ωB97M-V//r2SCAN+rVV10 with a CCSD(T) cluster correction predicts that the reaction O-H* + SiH(NMe2)3 → O-Si(NMe2)3* + H2 (first ligand exchange) on alpha-cristobalite SiO2 (101) surface, single silanol coverage 4.9 /nm² (surface cell area 1.63 nm²) (remark: not checked against measurements) has an adsorption energy before reaction (negative if bound) of -0.99 eV, a reaction energy (from the separated reactants to the separated products) of -1.91 eV, a reaction energy (from the separated reactants to the adsorbed products, before desorption) of -1.97 eV and a desorption energy of the gaseous product of 0.06 eV.
HSE06-D3(BJ)//r2SCAN+rVV10 gives the reaction Si-H* + AlMe2(OiPr) → Si-AlMe(OiPr)* + CH4 (ligand exchange on a hydrogen-ended surface) on Si(111) with a monolayer of hydrogen (one H bound to each top Si) (1.15 nm² surface cell) (remark: not checked against measurements) an adsorption energy before reaction (negative if bound) of -0.64 eV, a reaction energy (from the separated reactants to the separated products) of -0.88 eV, a reaction energy (from the separated reactants to the adsorbed products, before desorption) of -1.06 eV and a desorption energy of the gaseous product of 0.18 eV.